Calculated properties

r²SCAN gives tetragonal TmAgTe2 a volume of 28.9 Å³ per atom.

r²SCAN gives LiPrTiO4 [P4/nmm] a density of 5.10 g/cm³ and an energy above competing phases of 11 meV/atom.